## Zr3N (P-31m)
DFT-r2SCAN results
incompressibility: 129 GPa

## BiWO4 (C2/m)
r2SCAN+U results
incompressibility: 112 GPa

## cubic Rh$_4$Fe$_3$Sc (Im$\bar{3}$m, cubic)
DFT-r2SCAN results
incompressibility: 193 GPa

## rhombohedral Mn$_3$Re$_4$Er$_2$B$_6$ (R$\bar{3}$m, rhombohedral)
DFT-r2SCAN results
incompressibility: 172 GPa

## orthorhombic OsBa$_2$O$_3$N (Immm, orthorhombic)
DFT-r2SCAN results
incompressibility: 137 GPa

## hexagonal OsRe$_4$WC$_4$ (P$\bar{6}$m2, hexagonal)
DFT-r2SCAN results
incompressibility: 422 GPa

## orthorhombic Sn$_2$Sr$_3$S$_7$ (Pbam, orthorhombic)
r2SCAN+rVV10 results
incompressibility: 49 GPa

## monoclinic LiGeTe$_2$ (P2/m, monoclinic)
r2SCAN+rVV10 results
incompressibility: 24 GPa

## cubic Li$_8$O$_{13}$S$_3$ (Fm$\bar{3}$c, cubic)
DFT-r2SCAN results
incompressibility: 42 GPa

## rhombohedral NbNa$_2$SbO$_6$ (R3, rhombohedral)
DFT-r2SCAN results
incompressibility: 84 GPa

## trigonal ordered Ga$_{0.5}$Al$_{0.5}$N (P3m1, trigonal)
DFT-r2SCAN results
incompressibility: 204 GPa

## MgTi2VN4 (P2/c)
DFT-r2SCAN results
incompressibility: 240 GPa

## Cu2P2O7 (P-1)
r2SCAN+rVV10 results
incompressibility: 74 GPa

## KNaPdTe2 (Cmc21)
r2SCAN+rVV10 results
incompressibility: 28 GPa

## SrFe4V2O12 (R-3)
r2SCAN+U results
incompressibility: 122 GPa

## tetragonal Bi$_3$PbPt$_4$HfY$_3$ (P$\bar{4}$2m, tetragonal)
DFT-r2SCAN results
incompressibility: 103 GPa

## trigonal CuNiCo (P$\bar{3}$m1, trigonal)
DFT-PBEsol results
incompressibility: 212 GPa

## orthorhombic Mn$_2$TcC (Pnma, orthorhombic)
DFT-PBEsol results
incompressibility: 336 GPa

## Tl2Sn2S3 (C2/c)
r2SCAN+rVV10 results
incompressibility: 24 GPa

## orthorhombic RhScSi (Pnma, orthorhombic)
DFT-r2SCAN results
incompressibility: 159 GPa

## triclinic Ba$_3$BO$_3$Br$_3$ (P$\bar{1}$, triclinic)
r2SCAN+rVV10 results
incompressibility: 37 GPa

## orthorhombic CoCuGeO$_4$ (Imma, orthorhombic)
r2SCAN+U+rVV10 results
incompressibility: 184 GPa

## trirutile Cr$_2$TeO$_6$
r2SCAN+U results
incompressibility: 222 GPa

## monoclinic Na$_2$Mn(SO$_4$)$_2$·2H$_2$O (P2$_1$/c, monoclinic)
r2SCAN+U results
incompressibility: 45 GPa